Compound  Symmetry  Case  Theory  Density of states within about 0.2 eV of the Fermi level [states/eV per atom]
TaNb8  I4/mmm  -  mBEEF  1.475
CaPtAl  -  (100)-oriented film, thickness ~7 Å, Sn replacing the outermost Al atoms  LDA  0.476